DFT results

When Sc6Hf4C8Bi in #10 is calculated with r2SCAN, the modulus of rigidity is 64 GPa and the modulus of elasticity is 163 GPa.